Simulation summary

reaction Al(C2H5)(dmap)* → Al(dmap)* + C2H5* on Al-terminated NiAl(100), dmap: 1-dimethylamino-2-propoxide
functional: r2SCAN+rVV10//rev-vdW-DF2
remark: the same calculation in rev-vdW-DF2 missed its lab check; the barrier may be far too high, as the path may not begin at the reactant's lowest pose; no saddle, as the path falls straight to the products
E$_{a}$ along the proposed path (from the adsorbed reactant): 0.24 eV

HCOOH(ads) → COOH(ads) + H(ads) on Mo(321) at an I precoverage of 5.4 nm⁻², slab cell with a surface area of 1.11 nm²
functional: rev-vdW-DF2
remark: this method missed its lab check on clean surfaces' barriers; the layer rearranges into a higher form than its reference, and a lower one may exist; no saddle, as the path falls straight to the products
E$_{a}$ along the proposed path (from the adsorbed reactant): 0.23 eV
energy at the proposed path's maximum minus that of the non-interacting adsorbed products: 0.83 eV

H-elimination step cyclo[C(CH$_{3}$)(NCH$_{3}$)N(CH$_{3}$)SiH]* → cyclo[C(CH$_{3}$)(NCH$_{3}$)N(CH$_{3}$)Si]* + H* on an Co(0001) slab
functional: RPBE//rev-vdW-DF2
remark: no saddle was found on the path; the top lies below the separated reactants or products
E$_{a}$ along the proposed path (from the adsorbed reactant): -0.01 eV

IrCl(CO)$_{3}$(ads) → Ir(CO)$_{3}$(ads) + Cl(ads) on Ir(111) at a B precoverage of 21.3 nm⁻², slab cell with a surface area of 1.03 nm²
functional: r2SCAN+rVV10//rev-vdW-DF2
remark: the same calculation in rev-vdW-DF2 missed its lab check on clean surfaces' barriers; the surface itself rearranges; an adsorbed state may be short-lived; the layer rearranges into a higher form than its reference, and a lower one may exist; the search may have missed a lower arrangement of the layer; no saddle, as the path falls straight to the products
E$_{a}$ along the proposed path (from the adsorbed reactant): 0.05 eV

the reaction Al(Me-amd)(CH3)2* → Al(CH3)2* + Me-amd* on Al/Cu-terminated η2-CuAl(001) (axes b < c < a), Me-amd: N,N'-dimethylacetamidinate
functional: optB88-vdW//rev-vdW-DF2
remark: the same calculation in rev-vdW-DF2 missed its lab check; no saddle was found on the path
E$_{a}$ along the proposed path (from the adsorbed reactant): 0.42 eV
top of the proposed energy profile, with the gas-phase reactant as the zero of energy: -1.70 eV

the reaction PtCl2(CO)2* → PtCl(CO)2* + Cl* on Si-terminated PtSi(011) (axes b < a < c) precovered with 5.7 I per nm², 1.58 nm² cell
functional: optB88-vdW//rev-vdW-DF2
remark: the same calculation in rev-vdW-DF2 missed its lab check on clean surfaces' barriers; the surface itself rearranges; it may split as it lands; the barrier may be far too high, as the top wasn't joined to the reactant; no saddle, as the path falls straight to the products
E$_{a}$ along the proposed path (from the adsorbed reactant): 0.81 eV

Al(CH$_{3}$CH(CH$_{2}$)CH$_{3}$)3Cl* → Al(CH$_{3}$CH(CH$_{2}$)CH$_{3}$)3* + Cl* on the Al-terminated Ni$_{2}$Al$_{3}$(10$\bar{1}$1) surface
functional: r2SCAN+rVV10//rev-vdW-DF2
remark: the same calculation in rev-vdW-DF2 missed its lab check; no saddle was found on the path
E$_{a}$ along the proposed path (from the adsorbed reactant): 0.50 eV

reaction Hf(HN(CH3)2)(N(CH3)2)2(NH2)* → Hf(N(CH3)2)2(NH2)* + HN(CH3)2* on Hf/N-terminated HfN(100)
functional: rev-vdW-DF2
remark: this method missed its lab check; the barrier may be far too high, as the top wasn't joined to the reactant; no saddle, as the path falls straight to the products
E$_{a}$ along the proposed path (from the adsorbed reactant): 0.78 eV

SiH$_{3}$Cl* → SiH$_{3}$* + Cl* on the Ni-terminated (100) surface of δ-Ni$_{2}$Si (b < a < c setting) with 5.7 CO/nm² preadsorbed, slab cell with a surface area of 1.05 nm²
functional: RPBE//rev-vdW-DF2
remark: the layer rearranges into a higher form than its reference, and a lower one may exist; it may split as it lands; the barrier may be too high, as the path starts above the reactants' lowest state; no saddle was found on the path
E$_{a}$ along the proposed path (from the adsorbed reactant): 1.25 eV

the reaction CoH(PF3)4* → CoH(PF3)3* + PF3* on Si-terminated CoSi2(111) precovered with 6.1 Co per nm², 1.49 nm² cell
functional: optB88-vdW//rev-vdW-DF2
remark: the same calculation in rev-vdW-DF2 missed its lab check on clean surfaces' barriers; an adsorbed state may be short-lived; the program warned about an electronic state; no saddle, as the path falls straight to the products; further bonds break past the saddle
E$_{a}$ along the proposed path (from the adsorbed reactant): 0.10 eV

Al(CH$_{3}$)$_{2}$Cl* → Al(CH$_{3}$)$_{2}$* + Cl* on Al/Ru-terminated RuAl(110)
functional: RPBE//rev-vdW-DF2
remark: it probably has a faster way to split; no saddle, as the path falls straight to the products
E$_{a}$ along the proposed path (from the adsorbed reactant): 0.15 eV
top of the proposed energy profile, with the gas-phase reactant as the zero of energy: -0.70 eV

the reaction Rh(CH2CHCH2)3* → Rh(CH2CHCH2)2* + CH2CHCH2* on Rh(211) precovered with 2.2 CH2CHCH2 per nm², 1.78 nm² cell
functional: optB88-vdW//rev-vdW-DF2
remark: the same calculation in rev-vdW-DF2 missed its lab check on clean surfaces' barriers; no saddle, as the path falls straight to the products
E$_{a}$ along the proposed path (from the adsorbed reactant): 0.03 eV
top of the proposed energy profile, with the gas-phase reactant as the zero of energy: -2.00 eV

decomposition of adsorbed SiH$_{2}$F$_{2}$ to adsorbed SiH$_{2}$F and adsorbed F on silicon-terminated HfSi(210) (indexed with b < c < a)
functional: r2SCAN+rVV10//rev-vdW-DF2
remark: the same calculation in rev-vdW-DF2 missed its lab check; no saddle, as the path falls straight to the products
E$_{a}$ along the proposed path (from the adsorbed reactant): 0.27 eV
top of the proposed energy profile, with the gas-phase reactant as the zero of energy: -1.24 eV

Si$_{2}$H$_{6}$(ads) → SiH$_{3}$SiH$_{2}$(ads) + H(ads) on iPr-amd-precovered (1.3 nm⁻²) Ni/Si-terminated NiSi(111), 1.54 nm² cell, iPr-amd: N,N'-diisopropylacetamidinate
functional: rev-vdW-DF2
remark: this method missed its lab check on clean surfaces' barriers; an adsorbed state may be short-lived; the layer rearranges into a higher form than its reference, and a lower one may exist; the barrier may be far too high, as the top wasn't joined to the reactant; no saddle, as the path falls straight to the products
E$_{a}$ along the proposed path (from the adsorbed reactant): 0.28 eV

Mo((CH$_{3}$)$_{3}$CN)2(ads) → Mo((CH$_{3}$)$_{3}$CN)(ads) + (CH$_{3}$)$_{3}$CN(ads) on Mo$_{5}$Si$_{3}$(110), Si termination
functional: RPBE//rev-vdW-DF2
remark: no saddle, as the path falls straight to the products
E$_{a}$ along the proposed path (from the adsorbed reactant): 0.03 eV

reaction Mo(C6H6)2* → Mo(cyclo[CCHCHCHCHCH])(C6H6)* + H* on Si-terminated tetragonal MoSi2(112)
functional: rev-vdW-DF2
remark: this method missed its lab check; the barrier may be too low, as DFT didn't follow the whole path; the barrier may be far too high, as the top wasn't joined to the reactant; no saddle, as the path falls straight to the products
E$_{a}$ along the proposed path (from the adsorbed reactant): 0.56 eV
top of the proposed energy profile, with the gas-phase reactant as the zero of energy: -0.48 eV